Computed values

formula & symmetry & system & method & result \\
\hline
intermetallic MnNiPt6 & I4/mmm & - & MACE-MPA-0 (machine-learned potential) & bulk modulus 243 GPa \\
BaSrInSbO6 & F-43m & on the lattice of BaSrNiSbO6 & LAK & calculated band gap 3.85 eV \\
BiFe2SbO8 & Immm & - & HLE17 & largest spin moment on one atom 4.039 μB \\
Ba4SnCl10 & I4/m & - & HSE06 & density 3.557 g/cm³; mean distance to the nearest neighbour 3.090 Å; lattice constant a 11.47 Å; lattice constant c 7.257 Å; mean distance from the Cl site to its first shell of neighbours 3.402 Å \\
PdSiS & Pca21 & - & PBEsol & volume 16.0 Å³ per atom \\
MgNa2SiS4 & I-42m & - & r²SCAN & volume 20.2 Å³ per atom \\
barium magnesium fluoride (BaMgF2) & R-3m & - & MS-B86bl & density of states within about 0.2 eV of the Fermi level 0.107 states/eV per atom \\
intermetallic InPd2SnBi & C2/m & - & MACE-MPA-0 (machine-learned potential) & formation energy -0.37 eV per atom \\